crystal	space group	case	method	ionization energy [eV]
Cd2SnO4	C2/m	(100) slab, 10.0 Å film	HISS+SOC	7.28